Simulation summary

Crystal	Symmetry	Case	Method	Remark	Substitution energy [eV]
Bi₄Si₃O₁₂	I4̄3d, No. 220	Ti dopant on a Bi site (Ti_{Bi}), 1 in 8	HSE06	-	-3.60
RuIrCuAl	P4mm	Ag substituting for Cu, 1 in 8	HSE06	-	1.19
GdNbO4	C2/c	C substituting for O (3-fold site), 1 in 16	SevenNet-0 (machine-learned potential)	doubtful: a label or description may not fit the structure that was computed	7.09
Mg2RuIn	P63/mmc	Sn substituting for In, 1 in 8	GGA-PBEsol	-	-0.47
Cu3PSe4	I-42m	Sb substituting for P, 1 in 5	optPBE-vdW	doubtful: it includes the strain energy of another functional's geometry	-0.21
rock-salt ScS	Fm-3m	Bi substituting for Sc, 1 in 27	PET-OMat-S (machine-learned potential)	-	4.80
CrTa2NbC4	R3m	Sn substituting for Nb, 1 in 4	r²SCAN	-	5.71
In₂Al₄As₅Sb	P3m1, No. 156	Sn dopant on an Al site (Sn_{Al}) (site 2 of 4), 1 in 16	LDA	doubtful: it includes the strain energy of another functional's geometry	1.41
gallium aluminum arsenide (Ga₄AlAs₅)	I4̄, No. 82	Be dopant on an Al site (Be_{Al}), 1 in 4	r²SCAN	doubtful	1.09
Nd2Ru2O7	I41/amd	N substituting for O (next to 4 Nd), 1 in 28	MACE-MPA-0 (machine-learned potential)	-	4.77
yttrium cadmium selenide (Y₂CdSe₄)	I4₁/amd, No. 141	S dopant on a Se site (S_{Se}), 1 in 16	r²SCAN	doubtful: it includes the strain energy of another functional's geometry	-0.26
cadmium zinc selenide (Cd₂ZnSe₃)	P3m1, No. 156	In dopant on a Cd site (In_{Cd}) (site 2 of 2), 1 in 8	MACE-MPA-0 (machine-learned potential)	-	0.50